When Hf8Mo (space group I4/mmm) (on the lattice of Ta8Mo) is calculated with DFT (r2SCAN), the DOS near E_F (about ±0.2 eV) is 1.194 states/eV per atom.